Calculated properties

- C10H6CuN4O4 (P21/c): r²SCAN+rVV10 shifted to the HSE06 gap RI (long-wavelength limit) 1.80, electronic contribution to the dielectric constant 3.26, refractive index at a wavelength of 589 nm 1.85, birefringence in the long-wavelength limit 0.449, birefringence (λ = 589 nm) 0.493, Abbe no. 25